DFT results

K₂PbO₃ (Cmc2₁, no. 36) was studied in DFT (r2SCAN), where its ε(0) equals 8.5.